Simulation summary

1. a-SiO2 with a surface OH coverage of 4.1 per nm², reaction O-H* + Hf(NMe2)4 → O-Hf(NMe2)3* + HNMe2 (Hf(NMe2)4 = tetrakis(dimethylamido)hafnium) at a full inhibitor layer of acetic acid (bound by AcOH + OH* → C2H3O2* + H2O; 3.4 per nm²), less one molecule per cell,, A = 1.45 nm², P = 10 Pa: transition-state theory on HSE06-D3(BJ)//r2SCAN+rVV10 (remark: not checked against measurements; from a constrained structure, not a true saddle; one patch of a glass that a learned potential made; the slab has a lower form; with estimated vibrations) Arrhenius activation energy for reaction from the adsorbed state (250 °C) 0.08 eV, log10 of the rate constant from the adsorbed state in s⁻¹ at 250 °C 12.4, log10 of the reverse rate constant in s⁻¹ at 250 °C -1.1, log10 of the reaction probability at 250 °C -2.4
2. clean ruthenium (0001) surface, reaction Hf(NMe2)4 → C8H23HfN4* + H* (by C-H scission; Hf(NMe2)4 = tetrakis(dimethylamido)hafnium) at a full inhibitor layer of diethyl sulfide (bound by Et2S → C2H5S* + C2H5*; 2.5 per nm²), less one molecule per cell,, A = 1.57 nm², P = 10 Pa: transition-state theory on optB88-vdW//r2SCAN+rVV10 (remark: not checked against measurements; the inhibitors move aside, over an unknown barrier; with estimated vibrations) Arrhenius activation energy for reaction from the adsorbed state (250 °C) 0.57 eV, log10 of the rate constant from the adsorbed state in s⁻¹ at 250 °C 3.1, log10 of the reaction probability at 250 °C -4.0
3. a-HfO2 with a surface OH coverage of 6.7 per nm², reaction O-H* + Hf(NMe2)4 → O-Hf(NMe2)3* + HNMe2 (Hf(NMe2)4 = tetrakis(dimethylamido)hafnium) at a full inhibitor layer of methoxytrimethylsilane (bound by SiMe3(OMe) + H* → SiC3H9* + CH4O; 2.5 per nm²), A = 1.19 nm², P = 10 Pa: transition-state theory on ωB97M-V//r2SCAN+rVV10 (remark: not checked against measurements; a surface atom is drawn up, over an unknown barrier; one patch of a glass that a learned potential made; the top may be a constrained point on the way into the layer; with estimated vibrations) Arrhenius activation energy for reaction from the adsorbed state (250 °C) 1.62 eV, log10 of the rate constant from the adsorbed state in s⁻¹ at 250 °C -5.8, log10 of the reverse rate constant in s⁻¹ at 250 °C 4.1, log10 of the reaction probability at 250 °C -15.9
4. β-Si3N4(0001) with 6.0 OH and 6.0 NH per nm², reaction O-H* + Mo(NMe2)4 → O-Mo(NMe2)3* + HNMe2 (Mo(NMe2)4 = tetrakis(dimethylamido)molybdenum), 1.50 nm² cell, gas at 10 Pa: transition-state theory on rev-vdW-DF2//r2SCAN+rVV10 (remark: this method missed its lab check on sticking probabilities; from a constrained structure, not a true saddle; the slab has a lower form; with estimated vibrations) Arrhenius activation energy for reaction from the adsorbed state (250 °C) 0.61 eV, log10 of the rate constant from the adsorbed state in s⁻¹ at 250 °C 4.0, log10 of the reaction probability at 250 °C -6.9
5. a-Al2O3 with a surface OH coverage of 7.2 per nm², reaction [C4H9O3P]H* + Mo(NtBu)2(NMe2)2 → [C4H9O3P]Mo(NtBu)2(NMe2)* + HNMe2 (Mo(NtBu)2(NMe2)2 = bis(tert-butylimido)bis(dimethylamido)molybdenum) at a full inhibitor layer of butylphosphonic acid (bound by BuPO3H2 + OH* → PC4H10O3* + H2O; 5.4 per nm²), A = 1.11 nm², P = 10 Pa: transition-state theory on r2SCAN+rVV10 (remark: not checked against measurements; crowded by its periodic images; one patch of a glass that a learned potential made; the reference layer relaxed to a lower form; the slab has a lower form; with estimated vibrations) Arrhenius activation energy for reaction from the adsorbed state (250 °C) 1.11 eV, lg(A/s⁻¹) for the forward reaction of the adsorbed reactant, T = 250 °C 12.5, log10 of the rate constant from the adsorbed state in s⁻¹ at 250 °C 1.8
6. bare TiN(100), reaction [C2H3O2]* + Mo(NtBu)2(NMe2)2 → NMe2* + [C2H3O2]Mo(NtBu)2(NMe2)* (Mo(NtBu)2(NMe2)2 = bis(tert-butylimido)bis(dimethylamido)molybdenum) at a full inhibitor layer of acetic acid (bound by AcOH → C2H3O2* + ½ H2; 5.6 per nm²), 1.78 nm² cell, gas at 10 Pa: transition-state theory on r2SCAN+rVV10 (remark: not checked against measurements; from a constrained structure, not a true saddle; its electronic state is in doubt; with estimated vibrations) Arrhenius activation energy for reaction from the adsorbed state (250 °C) 3.83 eV, lg(A/s⁻¹) for the forward reaction of the adsorbed reactant, T = 250 °C 8.6, log10 of the rate constant from the adsorbed state in s⁻¹ at 250 °C -28.3
7. bare W(110), reaction SiH2(NEt2)2 → SiH(NEt2)2* + H* (SiH2(NEt2)2 = bis(diethylamino)silane) at a full inhibitor layer of aniline (bound by aniline → C6H6N* + ½ H2; 2.0 per nm²), less one molecule per cell,, 1.48 nm² cell, gas at 10 Pa: transition-state theory on r2SCAN+rVV10 (remark: not checked against measurements; with estimated vibrations) Arrhenius activation energy for reaction from the adsorbed state (250 °C) 0.20 eV, lg(A/s⁻¹) for the forward reaction of the adsorbed reactant, T = 250 °C 13.1, log10 of the rate constant from the adsorbed state in s⁻¹ at 250 °C 11.1, log10 of the reverse rate constant in s⁻¹ at 250 °C 11.7, log10 of the reaction probability at 250 °C 0.0
8. a-TiO2 with a surface OH coverage of 4.1 per nm², reaction MoCl5 → MoCl4* + Cl* at a full inhibitor layer of acetic acid (bound by AcOH + OH* → C2H3O2* + H2O; 4.1 per nm²), A = 1.46 nm², P = 10 Pa: transition-state theory on rev-vdW-DF2//r2SCAN+rVV10 (remark: not checked against measurements; one patch of a glass that a learned potential made; with estimated vibrations) Arrhenius activation energy for reaction from the adsorbed state (400 °C) 0.68 eV, log10 of the rate constant from the adsorbed state in s⁻¹ at 400 °C 8.1, log10 of the reverse rate constant in s⁻¹ at 400 °C 10.9, log10 of the gross forward rate per site in s⁻¹ at 400 °C, not corrected for the reverse reaction 0.2
9. clean copper (111) surface, reaction Hf(NMe2)4 → C8H23HfN4* + H* (by C-H scission; Hf(NMe2)4 = tetrakis(dimethylamido)hafnium) at a full inhibitor layer of ethanethiol (bound by EtSH → C2H5S* + ½ H2; 6.1 per nm²), less one molecule per cell,, A = 1.48 nm², P = 10 Pa: transition-state theory on optB88-vdW//r2SCAN+rVV10 (remark: not checked against measurements; an unconfirmed saddle; with estimated vibrations) Arrhenius activation energy for reaction from the adsorbed state (250 °C) 1.37 eV, log10 of the rate constant from the adsorbed state in s⁻¹ at 250 °C -3.3, log10 of the reaction probability at 250 °C -14.3